The reaction [C5H7O2]* + Mo(CO)6 → [C5H7O2]Mo(CO)5* + CO at a full inhibitor layer of acetylacetone (enol) (bound by Hacac → C5H7O2* + ½ H2; 3.4 per nm²), less one molecule per cell, on bare TiN(100) surface (1.78 nm² cell) was studied in r2SCAN+rVV10 (remark: not checked against measurements; from a constrained structure, not a true saddle), where its ETS − E(separated reactants) equals 1.76 eV and its activation energy from the adsorbed state equals 2.19 eV.

Within r2SCAN+rVV10, the reaction O-H* + LaCp3 → O-La(C5H5)2* + CpH (LaCp3 = tris(cyclopentadienyl)lanthanum) at a full inhibitor layer of butanethiol (bound by BuSH + OH* → C4H9S* + H2O; 3.3 per nm²) on a-HfO2 with an OH site density of 6.7 sites/nm² (1.19 nm² cell) (remark: not checked against measurements; one patch of a glass that a learned potential made; the inhibitors move aside, over an unknown barrier) is found to have an ETS − E(separated reactants) of 0.69 eV, an activation energy from the adsorbed state of 1.88 eV, a transition-state destabilization by the inhibitor (positive if raised), inhibited minus uninhibited surface at their respective best sites of 1.82 eV, an adsorbed-product state energy with respect to the isolated reactants of 0.38 eV and an energy of the separated products relative to the separated reactants of 0.54 eV.

Within rev-vdW-DF2//r2SCAN+rVV10, the reaction Hf(NMe2)4 → C8H23HfN4* + H* (by C-H scission; Hf(NMe2)4 = tetrakis(dimethylamido)hafnium) at a full inhibitor layer of CF3C2H4SH (bound by CF3C2H4SH → C3H4SF3* + ½ H2; 6.1 per nm²), less one molecule per cell, on bare W(110) (1.48 nm² cell) (remark: not checked against measurements; the reference layer relaxed to a lower form) is found to have an ETS − E(separated reactants) of 2.27 eV, an activation energy from the adsorbed state of 2.76 eV, a transition-state destabilization by the inhibitor (positive if raised), inhibited minus uninhibited surface at their respective best sites of 5.31 eV and an adsorbed-product state energy with respect to the isolated reactants of 0.63 eV.